Simulation summary

crystal & space group & theory & remark & result & lab value \\
\hline
junction between InAs and AlSb$_{0.75}$As$_{0.25}$, pseudomorphic on In$_{0.875}$Al$_{0.125}$As(001) & - & HSE06 + spin-orbit coupling & - & E$_c$(second layer) - E$_c$(first layer) 1.23 eV; E$_v$(first layer) - E$_v$(second layer) -0.0683 eV; calculated band gap of the first layer 0.308 eV; calculated band gap of the second layer 1.47 eV & - \\
CdO (100) on a RbLaO$_2$ (10-14) substrate & - & r²SCAN+rVV10 with HSE06 band edges & - & E$_v$(film) - E$_v$(substrate) 0.0269 eV; E$_c$(film) - E$_c$(substrate) -3.84 eV & - \\
La2Th2O7 & R-3m & hybrid DFT (HSE06) & - & calculated smallest direct gap 5.67 eV; calculated E$_g$^SOC 5.54 eV & - \\
BeO (10-10) on a NaRhO$_2$ (10-14) substrate, fit 3 & - & r²SCAN+rVV10 with HSE06 band edges & - & E$_v$(film) - E$_v$(substrate) -2.79 eV; E$_c$(film) - E$_c$(substrate) 3.55 eV & - \\
junction between LaSc$_{0.25}$Al$_{0.75}$O$_3$ and LaAlO$_3$, pseudomorphic on LaAlO$_3$(001) & - & a dielectric-dependent hybrid + spin-orbit coupling & - & E$_v$(first layer) - E$_v$(second layer) 0.0927 eV; calculated band gap of the first layer 5.46 eV; calculated band gap of the second layer 5.68 eV & - \\
GeAs$_2$ bilayer & - & r²SCAN+rVV10 & - & ideal work of separation 0.325 J m-2; in-plane interlayer spring constant per unit area (k$_∥$) 20.5 GPa/nm; vertical distance between the layers' facing surface atoms 1.35 Å & - \\
CoF$_2$ (100)/Si (111) junction, fit 3 & - & r²SCAN+rVV10 & - & shortest nearest-neighbor distance across the interface 1.68 Å & - \\
RbCl (100) on a GeF$_2$ (011) substrate & - & r²SCAN+rVV10 with HSE06 band edges & - & E$_v$(film) - E$_v$(substrate) -0.307 eV; E$_c$(film) - E$_c$(substrate) 0.843 eV & - \\
ZnO (10-10)/Cu$_2$CdGeS$_4$ (110) junction & - & r²SCAN+rVV10 & - & work of separation W$_{sep}$ 0.728 J m-2; shortest nearest-neighbor distance across the interface 2.04 Å; interface dipole 0.292 eV & - \\
Mo (100)/MgO (100), fit 2 & - & r²SCAN+rVV10 with HSE06 band edges & this method failed a lab check: a barrier's change between two metals on one substrate & n-type SBH 1.81 eV; p-type SBH 4.88 eV & - \\
Fm-3m CsF(100) on P63mc InN(11-20) & - & r²SCAN+rVV10 with HSE06 band edges & - & E$_v$(film) - E$_v$(substrate) -4.05 eV; E$_c$(film) - E$_c$(substrate) 2.62 eV & - \\
junction between Al$_{0.3125}$In$_{0.6875}$P and MgS, pseudomorphic on Ge(110) & - & HSE06 + spin-orbit coupling & - & E$_v$(first layer) - E$_v$(second layer) 2.16 eV; calculated band gap of the first layer 2.00 eV; calculated band gap of the second layer 4.53 eV & - \\
CoSi (111)/NiTe$_2$ (0001) junction & - & r²SCAN+rVV10 & - & work of separation W$_{sep}$ 1.94 J m-2; shortest nearest-neighbor distance across the interface 2.47 Å; contact potential difference (CPD) 0.356 eV & - \\
junction between CdSe and Zn$_{0.3125}$Cd$_{0.25}$Mg$_{0.4375}$Se, pseudomorphic on InP(001) & - & HSE06 + spin-orbit coupling & - & E$_c$(second layer) - E$_c$(first layer) 0.738 eV; E$_v$(first layer) - E$_v$(second layer) 0.437 eV; calculated band gap of the first layer 1.30 eV; calculated band gap of the second layer 2.48 eV & - \\
junction between In$_{0.5625}$Al$_{0.0625}$Ga$_{0.375}$As and AlSb$_{0.1875}$As$_{0.8125}$, pseudomorphic on InP(001) & - & HSE06 + spin-orbit coupling & - & E$_c$(second layer) - E$_c$(first layer) 0.625 eV; E$_v$(first layer) - E$_v$(second layer) 0.175 eV; calculated band gap of the first layer 0.691 eV; calculated band gap of the second layer 1.49 eV & - \\
In0.125Al0.3125Ga0.5625N/GaN on GaN(0001) & - & HSE06 + spin-orbit coupling & - & E$_c$(second layer) - E$_c$(first layer) -0.00721 eV; calculated band gap of the first layer 3.24 eV; calculated band gap of the second layer 3.22 eV & - \\
Al (111)/Al$_2$O$_3$ (11−20) (corundum type) & - & r²SCAN+rVV10 & this method failed a lab check: a work of adhesion's change between two substrates & work of separation W$_{sep}$ 1.07 J m-2; work of adhesion (capped at twice the metal surface energy) 1.07 J m-2; equilibrium contact angle 87.7 ° & Al on Al2O3 (α): work of adhesion 0.89 J/m² ((0001) face, liquid metal, in vacuum, sessile drop contact angle) \\
Y3Si2Te2 & P-6m2 & r²SCAN+rVV10 & - & modulus of elasticity in shear 43 GPa; E-modulus 109 GPa & - \\
R-3m PtCoO2(01-12) on P-3m1 MgO2H2(0001) & - & r²SCAN+rVV10 with HSE06 band edges & this method failed a lab check: a barrier's change between two metals on one substrate & n-type SBH 4.98 eV; p-type SBH 1.57 eV & - \\
Al (111)/GaPO$_4$ (10-12) junction, fit 2 & - & r²SCAN+rVV10 & - & shortest nearest-neighbor distance across the interface 1.81 Å; interface dipole -2.63 eV & - \\
Fm-3m TiC(100) on R-3m Sb(0001) & - & r²SCAN+rVV10 & - & work of separation W$_{sep}$ 0.673 J m-2; shortest nearest-neighbor distance across the interface 2.24 Å; contact potential difference (CPD) 0.381 eV & - \\
Im-3m Cr(111) on P63mc CdSe(10-10) & - & r²SCAN+rVV10 & - & shortest nearest-neighbor distance across the interface 2.42 Å; interface dipole -1.19 eV & - \\
MgO (100)/MgSe (100) junction, fit 2 & - & r²SCAN+rVV10 & - & work of separation W$_{sep}$ 0.441 J m-2; shortest nearest-neighbor distance across the interface 2.05 Å; interface dipole -0.854 eV & - \\
TaS$_2$ (0001)/Ta$_2$GaC (0001) junction & - & r²SCAN+rVV10 & - & work of separation W$_{sep}$ 2.93 J m-2; shortest nearest-neighbor distance across the interface 2.43 Å; contact potential difference (CPD) 0.983 eV & - \\